Calculated properties

LAK on r2SCAN geometries run on amorphous In-Ga-Zn oxide (In:Ga:Zn = 5:1:6), nearest metal to an H on metal at interstitial H (charge -1) (remark: such values missed their lab check; a learned potential made the glass; some sites include a lasting rearrangement of the glass; most sites probably have a lower form) finished: size of the quadrupole coupling C_Q of ⁶⁷Zn (mean over 18 sites where that is Zn) = 20.2 MHz, size of the quadrupole coupling C_Q of ⁶⁷Zn (lowest of 18 sites where that is Zn) = 9.2 MHz, size of the quadrupole coupling C_Q of ⁶⁷Zn (highest of 18 sites where that is Zn) = 29.9 MHz, scatter (1σ) of the size of the quadrupole coupling C_Q of ⁶⁷Zn (over 18 sites where that is Zn) = 6.6 MHz, size of the quadrupole coupling C_Q of ⁶⁷Zn (mean over the 14 sites where it's bonded to 3 O and 1 H) = 21.0 MHz, size of the quadrupole coupling C_Q of ⁶⁷Zn (mean over the 4 sites where it's bonded to 4 O and 1 H) = 17.4 MHz
r2SCAN run on amorphous In-Ga-Zn oxide (In:Ga:Zn = 1:2:1), metal with a share of the trapped electrons at interstitial H (charge -1; with two electrons trapped on metals) (remark: such values missed their lab check; a learned potential made the glass; some sites may ionize in a larger cell; some sites include a lasting rearrangement of the glass; most sites are probably less stable than at charge +1) finished: size of the quadrupole coupling C_Q of ⁶⁷Zn (mean over 10 sites where that is Zn) = 23.2 MHz, size of the quadrupole coupling C_Q of ⁶⁷Zn (lowest of 10 sites where that is Zn) = 13.5 MHz, size of the quadrupole coupling C_Q of ⁶⁷Zn (highest of 10 sites where that is Zn) = 35.2 MHz, scatter (1σ) of the size of the quadrupole coupling C_Q of ⁶⁷Zn (over 10 sites where that is Zn) = 7.4 MHz